First-principles data

B1 silicon carbide was studied in DFT (PBE) (remark: doubtful: it includes the strain energy of another functional's geometry), where its total energy with respect to the P3m1 structure equals 736.9 meV atom⁻¹.